Simulation summary

When ScSbTe (P4/nmm) is calculated with r2SCAN, the atomic volume is 25.6 Å^3/atom.